Simulation summary

- ThAu2In, (110) surface slab, approximately 12 Å thick: PBEsol length of lattice vector a 5.001 Å, b 7.073 Å, average nearest-neighbor distance ⟨d_NN⟩ 3.007 Å, separation of the outermost nuclei along the surface normal 10.27 Å
- Ba2HfS2Se2 (I4/mmm), (100) surface, 12.3 Å film: N12-SX ionization energy 4.73 eV